First-principles data

At the r²SCAN and r²SCAN+rVV10 level, ZnBeTe2 (Pmc21) shows a static dielectric constant of 9.1.
According to r2SCAN meta-GGA, GaSrPO (#186) has a static dielectric constant of 11.5.
At the r2SCAN meta-GGA level, MgTaNbO6 (magnesium tantalum niobium oxide) (#18) shows a static dielectric constant of 19.6.
At the r2SCAN meta-GGA level, Sr3PtGa10O20 (strontium platinum gallium oxide) (#12) shows a static dielectric constant of 13.9.